According to DFT (r2SCAN), Pd3Ga7 [Im-3m] has a color coordinate L* of 84, an a* value of 2, a b* coordinate in CIELAB colour space of 0.00 and a colour coordinate C* (CIELAB) of 2.